Simulation summary

| Formula | Space group | Case | Theory | Remark | Result |
|---|---|---|---|---|---|
| amorphous In-Zn oxide (In:Zn = 1:1) | - | O atom (bonded to 3 In and 1 Zn; 3.48 Å from the defect) at interstitial H (charge -1; as a hydroxyl; nearest metals Zn at 2.5 Å, In at 2.6 Å, In at 2.7 Å, Zn at 2.8 Å and In at 2.8 Å) | r2SCAN | not checked against measurements; a learned potential made the glass; it may ionize in a larger cell; metals trap two of the electrons, and in HSE06 such forms are almost never as stable as charge +1; includes a lasting rearrangement of the glass; without the cell's charged background, about 0.2 eV higher per unit of positive charge; with the core hole its sign may differ | initial-state O 1s core-level shift (CLS) from the mean O binding energy in the defect-free film 0.31 eV; defect-induced initial-state shift in the O 1s binding energy of the same atom 0.06 eV |
| amorphous indium gallium zinc oxide with an atomic ratio of In:Ga:Zn = 2:1:2 | - | O atom (of those within 4 Å) whose 1s level changes most at an O vacancy holding one H (charge -1; with two electrons trapped on metals) | LAK on r²SCAN geometries | such values missed their lab check; a learned potential made the glass; most sites may ionize in a larger cell; some sites aren't minima in HSE06; some sites include a lasting rearrangement of the glass; most sites are probably less stable than at charge +1 | mean absolute nuclear quadrupole coupling constant C_Q of oxygen-17 across 10 sites 3.71 MHz; minimum magnitude of the ¹⁷O quadrupolar coupling constant C_Q over 10 sites 1.81 MHz; greatest magnitude of C_Q = e²qQ/h for ¹⁷O among 10 sites 5.95 MHz; ¹⁷O NQCC (C_Q) magnitude scatter (1σ, N = 10 sites) 1.18 MHz |
| quartz (SiO2) | P3221 | fluorine replacing oxygen neighboring fluorine replacing oxygen, charge state 0, C1 symmetry | PBEsol at r²SCAN's lattice | the structure may be metastable in r2SCAN | minimum F-Si bond distance at the defect site 1.584 Å; 2nd shortest d(F–Si) at the defect 1.608 Å |
| free-standing (100) slab of monoclinic (P21/c) ZrO2 with 6 cation layers | - | 28 Å² surface cell, 2 HF added to each of the top and bottom faces | r²SCAN on r²SCAN+rVV10 geometries | not checked against measurements | E_surf (mean of both faces, relative to the crystal and free HF at 0 K) -0.8 J/m^2; total energy referenced to the bulk monoclinic (P21/c) crystal and isolated HF molecules at T = 0 K -237.6 meV per cation; ΔE per adsorbed HF with respect to the clean film (negative when adsorption is favored) -2.209 eV |
| perovskite-phase SrTiO3 with Sn occupying 3 of the Ti sites in 8 formula units | - | stress-free P1 structure, one SQS configuration, axes of the pseudocubic cell with a ≤ b ≤ c | PBEsol | the same calculation in PBEsol on the r2SCAN+rVV10 structure missed its lab check | electronic contribution to the permittivity along a 5.28; high-frequency dielectric constant along b 5.29; ε∞ along c 5.21 |
| the reaction Mo(N(CH3)2)3(NH)* → Mo(N(CH3)2)3N* + H* on Mo/N-terminated β-Mo2N(001) | - | - | harmonic transition-state theory on r²SCAN+rVV10//rev-vdW-DF2 | the same calculation in rev-vdW-DF2 missed its lab check on barriers | log10 of the forward rate constant in s⁻¹ at 200 °C 4.2; log10 of the forward rate constant in s⁻¹ at 300 °C 5.8; log10 of the forward rate constant in s⁻¹ at 400 °C 7.0; log10 kb (s⁻¹ per site, unit coverages) at 300 °C 2.7 |
| [Ni(H2O)6]²⁺ + C6H8N3O2⁻ = [Ni(C6H8N3O2)(H2O)3]⁺ + 3 H2O (aqueous) | - | ligand, in any protonation state: L-histidinate | ωB97M-V/SMD//B3LYP-D4 with 12 explicit outer waters | this method missed its lab check; the method's mean absolute error on like measurements is 1.8 log units | log K for binding at 25 °C 14.0; standard Gibbs free energy change for the reaction at 25 °C -79.6 kJ mol⁻¹ |
| Rh | Fm-3m | isolated 1.1 nm thick (111) slab, 5 atomic layers thick, [1-21] transport direction, T = 300 K | PBEsol + non-self-consistent spin-orbit coupling on rescaled r²SCAN geometries | not checked against measurements; functionals differ widely on its moments | ballistic electrical conductance per unit transverse length 25.4 G₀/nm; G_ballistic/A 1.81 ×10¹⁵ S/m²; specific ballistic conductance (G/A) divided by its bulk value 0.793; CRTA conductivity divided by the bulk value at identical τ 0.650 |
| cleavage of hydrogen from surface-bound CHNH, with HCN and H both staying adsorbed, on tetragonal MoSi2(112) terminated by silicon | - | - | RPBE//rev-vdW-DF2 | not checked against measurements; the surface itself rearranges | reaction energy relative to isolated adsorbed species, without coadsorbate interactions -0.37 eV |
| Y3Ge4 | Cmcm | r²SCAN geometry, a < b < c setting | LAK + Boltzmann transport with a constant mean free path | not checked against measurements | three-axis-averaged transverse orbital Δρ/ρ(0) at Bℓ = 100 T nm (ℓ the mean free path) 1.7 %; three-axis-averaged transverse orbital Δρ/ρ(0) at Bℓ = 1000 T nm (ℓ the mean free path) 40 %; orbital magnetoresistance with field parallel to current (average of three axes, B times mean free path = 100 T nm) 0.69 %; orbital magnetoresistance with field parallel to current (average of three axes, B times mean free path = 1000 T nm) 9.1 % |
| amorphous HfO2 with 6.7 OH/nm² | - | reaction O-H* + HfCl4 → O-HfCl3* + HCl at a full inhibitor layer of butanethiol (bound by BuSH + OH* → C4H9S* + H2O; 3.3 per nm²), less one molecule per cell,, supercell area 1.19 nm², p_gas = 10 Pa | transition-state theory on optB88-vdW//r²SCAN+rVV10 | not checked against measurements; one patch of a glass that a learned potential made; the separated products may be too high; with estimated vibrations | Ea,des of the gaseous product at 250 °C (Arrhenius) 0.39 eV; log10 k_des (k_des in s⁻¹) for the gaseous product at 250 °C 10.5 |
| polar o-Hf0.5Zr0.5O2 with 6.25% of the cations replaced by La and 1.56% of the O sites left vacant as compensation | - | one Hf15Zr15La2O63 quasi-random supercell as a single-domain (111) film, equibiaxial strain of -2%, Voigt axes set with 1 on the long axis and 3 on the polarization vector counted from the fluorite structure | r2SCAN | not checked against measurements | effective thin-film piezoelectric coefficient d33,f (substrate-clamped, along the surface normal) -6.51 pm/V |
| interstitial Zn in amorphous CaMgSi2O6 | - | q = +2, mean over supercells | r2SCAN | a learned potential made the glass | Bader charge on the zinc (Zn) atom at the migration transition state 1.28 e; saddle-point net spin moment for migration 0 Bohr magnetons; dNN(Zn) at the migration transition state 1.85 Å; network deformation energy of the glass in the activated state of the diffusion hop 3.50 eV |
| O interstitial in a TaN(001)/amorphous Al2O3/TaN(001) stack with 4.8 additional O per nm² | - | 3.3 Å deep in the electrode from interface 1, areal density 8.0×10¹³ cm⁻² | r2SCAN | one site in one model | shortest bond length of the O atom, to Ta 2.02 Å; atoms-in-molecules (AIM) net charge on the oxygen atom -1.27 e |
| pristine NiAl(110) | - | surface Al atom (bonded to 6 Ni and 4 Al, and to Cl of the adsorbate; level with the adsorbate-free surface's top heavy atom) beside reacted SiMeCl3 (split into CH3Cl2Si (on Ni) and Cl (on Al and Ni)), at a coverage of 1.08/nm² | r²SCAN on r²SCAN+rVV10 geometries | other products may be lower | Bader effective charge of aluminum in the ground state 1.78 e; Bader charge on core-ionised Al, counting the hole's positive charge 0.32 e |
| oxygen substituted for one silicon atom 4.2 Å beneath the silicon-terminated (011) surface of RhSi with the MnP-type structure | - | off-site relaxation of O, indices for a cell with b < a < c | BEEF-vdW on rescaled rev-vdW-DF2 geometries | the same calculation in rev-vdW-DF2 missed its lab check on pure metals | energy to replace one silicon atom with oxygen, using gaseous H2O minus H2 as the source and solid silicon as the sink 3.72 eV |